Calculated properties

The band of the skeletal bend at CH bonded to two C and Ir (mixed with the skeletal bend at Ir bonded to four C and two O; the higher in wavenumber of 2 such; one mode per cell) at the reacting site after the step O-H* + Ir(EtCp)(cod) → O-Ir(cod)* + EtCpH (cod = 1,5-cyclooctadiene) on hydroxylated (101) face of α-cristobalite SiO2 with 4.9 OH nm⁻² present as single silanols (cell area 1.6 nm²) was studied in GGA-PBEsol (remark: not checked against measurements; another conformer than in r2SCAN+rVV10; the product may have lower forms), where its IIR per cell (E ⊥ surface) equals 9.7 km/mol.
Within rev-vdW-DF2, the band of the rock of NH2 bonded to two Si (one mode per cell) at the reacting site before the step N-MoF5* + N2H4 → N-MoF4(NHNH2)* + HF (earlier: MoF6 binds at N-H and loses F as HF; one surface proton had also moved) on β-Si3N4(0001) with NH2 and NH coverages of 6.0 and 6.0 nm⁻² (cell area 1.5 nm²) (remark: not checked against measurements) is found to have an IIR per cell (E ⊥ surface) of 3.7 km/mol.
The band of the antisymmetric C-H stretch of CH3 bonded to Si (6 modes per cell) at the reacting site after the step O-H* + SiMe3(NMe2) → O-SiMe3* + HNMe2 on hydroxylated α-Al2O3(1-102), with 4.1 terminal OH and 4.1 bridging OH per nm² (1.2 nm² cell) was studied in GGA-PBEsol (remark: not checked against measurements; the product may have lower forms), where its IIR per cell (E ⊥ surface) equals 12 km/mol.
Within rev-vdW-DF2, the band of the Si-Si stretch of SiH2 bonded to Cl and Si (mixed with the motion of the slab's own bonds; one mode per cell) at the reacting site after the step SiH2Cl2(g) → SiH2Cl* + Cl* (at two neighbouring top atoms (bare Si and bare Si)) on otherwise H-terminated Si(111) (cell area 1.2 nm²) (remark: not checked against measurements; the product may have lower forms; less sure, as it couples to atoms that were held) is found to have an IIR per cell (E ⊥ surface) of 0.4 km/mol.
Within rev-vdW-DF2, the band of the bend of OH bonded to Ga and In (the lower in wavenumber of 2 such; one mode per cell) at the reacting site before the step O-H* + Si2Cl6 → O-Si(SiCl3)Cl2* + HCl (SiCl3 = trichlorosilyl) on amorphous InGaZnO4 with 6.9 OH/nm² (cell area 1.2 nm²) (remark: not checked against measurements; one small patch, and a learned potential made the glass; less sure, as it couples to atoms that were held) is found to have an IIR per cell (E ⊥ surface) of 15 km/mol.